Within DFT-PBEsol, La2PbSnO6 [R-3] is found to have a softest optical mode frequency at q = 0 (negative if unstable) of 78.42 cm-1, an average electronic part of the relative permittivity of 5.199, a n_avg (long-wavelength limit, mean over directions) of 2.280 and a ne − no of -0.198.

ordered Sn0.2Si0.8C [#44] (+0.5% biaxial strain in the (001) plane) was studied in DFT-PBEsol, where its softest optical mode frequency at q = 0 (negative if unstable) equals 152.1 cm-1.

Within DFT-PBEsol, CuZnO2 [#166] is found to have a softest optical mode frequency at q = 0 (negative if unstable) of -99.09 cm-1.

Within DFT-PBEsol, LiPtGa2 [Fm-3m] is found to have a softest optical mode frequency at q = 0 (negative if unstable) of 127.6 cm-1.

Within PET-MAD-S 1.6 (machine-learned potential), CdHgZnS3 [#156] (-2% biaxial strain in the (0001) plane) is found to have a softest optical mode frequency at q = 0 (negative if unstable) of 24.41 cm-1.

Measurements on unstrained SnS2 (P-3m1) find an electronic permittivity of 7.6 (in the basal plane, infrared reflectivity). SnS2 [#122] (+2.4% biaxial strain in the (001) plane, other dimensions held) was studied in DFT-PBE, where its softest optical mode frequency at q = 0 (negative if unstable) equals 62.85 cm-1 and its average electronic part of the relative permittivity equals 5.018.

In3GaSb2P2 [#35] (at 4 GPa) was studied in DFT-r2SCAN, where its softest optical mode frequency at q = 0 (negative if unstable) equals 43.33 cm-1.

Within PET-MAD-S 1.6 (machine-learned potential), ordered GaTe0.5S0.5 [#166] is found to have a softest optical mode frequency at q = 0 (negative if unstable) of 14.95 cm-1.

PbTiO2Te [Pmm2] was studied in SevenNet-l3i5 (machine-learned potential), where its softest optical mode frequency at q = 0 (negative if unstable) equals -141.6 cm-1.

Within MACE-MPA-0 (machine-learned potential), Ni2InAl [P4/mmm] is found to have a softest optical mode frequency at q = 0 (negative if unstable) of 71.32 cm-1.

Within DFT-PBEsol, PbWS4 [#88] is found to have a softest optical mode frequency at q = 0 (negative if unstable) of 35.31 cm-1.

Within DFT-PBEsol, In2GaPAs2 [P3m1] (+3% uniaxial strain along [0001], other dimensions held) is found to have a softest optical mode frequency at q = 0 (negative if unstable) of 46.83 cm-1.